DFT results

| formula | space group | method | result |
|---|---|---|---|
| Ba2V2O7 | P-1 | r²SCAN | elastic constant (C45) 0.7 GPa; elastic constant (C46) 3.5 GPa; elastic constant (C56) 2.4 GPa |
| Ca6Ag2N | P2_1/c | r²SCAN | elastic constant (C46) -1.0 GPa |
| D022-MgAl3 | - | r²SCAN | elastic constant (C11) 121 GPa; elastic constant (C12) 53.5 GPa; elastic constant (C13) 51.4 GPa; elastic constant (C33) 114 GPa; elastic constant (C44) 45.5 GPa; elastic constant (C66) 47.4 GPa |
| Ca2AuZn4Ge3 | P-4m2 | r²SCAN | elastic constant (C11) 123 GPa; elastic constant (C12) 34.1 GPa; elastic constant (C13) 52.8 GPa; elastic constant (C33) 146 GPa; elastic constant (C44) 29.0 GPa; elastic constant (C66) 27.1 GPa |